Crystal  System  Method  Remark  Result
Ge at the (11-21)[1-100] symmetric tilt grain boundary of hcp Ru  A = 0.84 nm² per solute  DFT-r2SCAN  not checked against measurements; the host has moments that may be an artifact  free-surface segregation energy from a substitutional site in bulk Ru (negative if bound) (solute at its most stable site on either fracture surface) -2.55 eV
Nb at the coincidence interface of Ru(0001) with Ta-terminated WC-type TaN(0001)  one solute atom per 1.01 nm², matched at 16:13 surface cells, rotated by 13.9°, TaN strained by 2.2% and 2.2%  DFT-r2SCAN  not checked against measurements; an idealized interface, with no sites tried inside the TaN; the host has moments that may be an artifact; the conductor would break within itself first  free-surface segregation energy from a substitutional site in bulk Ru (negative if bound) (solute on the TaN fracture surface) 0.93 eV